{"formula": "Ag2ZnSiS4", "sg": "Pc", "case": "biaxially strained by -1.5% in the (010) plane", "xc": "r2SCAN", "strain energy [meV atom⁻¹]": 2.764, "avg. in-plane stress (+ = tension) [GPa]": -1.420}
{"formula": "Cs2PbCl2At2", "sg": "I4/mmm", "case": "uniaxial [110] strain of -1%", "xc": "LDA", "strain energy [meV atom⁻¹]": 0.342, "axial stress under uniaxial loading (tensile positive) [GPa]": -0.267}
{"formula": "CuC2N3", "sg": "Cmcm", "case": "biaxially strained by -1% in the (001) plane", "xc": "rVV10", "strain energy [meV atom⁻¹]": 0.266, "avg. in-plane stress (+ = tension) [GPa]": -0.325}
{"formula": "wurtzite ZnO", "sg": "P63mc", "case": "-1% uniaxial strain along [11-20]", "xc": "PBEsol", "strain energy [meV atom⁻¹]": 0.427, "axial stress under uniaxial loading (tensile positive) [GPa]": -1.158}
{"formula": "HP-Bi2O3", "case": "biaxially strained by +0.8% in the (10-10) plane", "xc": "PBEsol", "strain energy [meV atom⁻¹]": 0.624, "avg. in-plane stress (+ = tension) [GPa]": 0.793}
{"formula": "ZrSe2", "sg": "R-3m", "case": "+1.5% (0001) biaxial strain, out-of-plane dimension fixed", "xc": "rev-vdW-DF2", "strain energy [meV atom⁻¹]": 4.382, "avg. in-plane stress (+ = tension) [GPa]": 1.818}
{"formula": "1T-TiS2", "sg": "P-3m1", "case": "applied [11-20]–[1-100] shear of +2.25%", "xc": "HSE06+D3(BJ)", "strain energy [meV atom⁻¹]": 2.027, "shear stress component [GPa]": 1.606}
{"formula": "Mg3BN3", "sg": "P4/mmm", "case": "biaxially strained by +0.8% in the (001) plane", "xc": "r2SCAN", "strain energy [meV atom⁻¹]": 1.090, "avg. in-plane stress (+ = tension) [GPa]": 2.272}
{"formula": "wurtzite AlP", "sg": "P6_3mc", "case": "+2% (0001) biaxial strain, out-of-plane dimension fixed", "xc": "PET-OMat-S (machine-learned potential)", "strain energy [meV atom⁻¹]": 10.34, "avg. in-plane stress (+ = tension) [GPa]": 3.790}
{"formula": "Bi5SbWO12", "sg": "P1", "case": "+4.5% (010) biaxial strain, out-of-plane dimension fixed", "xc": "r2SCAN", "strain energy [meV atom⁻¹]": 20.66, "avg. in-plane stress (+ = tension) [GPa]": 3.848}
{"formula": "rhombohedral Al4C3", "case": "uniaxial [1-100] strain of -1.5%", "xc": "r2SCAN", "strain energy [meV atom⁻¹]": 2.490, "axial stress under uniaxial loading (tensile positive) [GPa]": -4.701}
{"formula": "ordered Rb0.5K0.5LiSe", "sg": "P4mm", "case": "biaxially strained by +3% in the (110) plane", "xc": "MACE-MPA-0 (machine-learned potential)", "strain energy [meV atom⁻¹]": 6.364, "avg. in-plane stress (+ = tension) [GPa]": 1.237}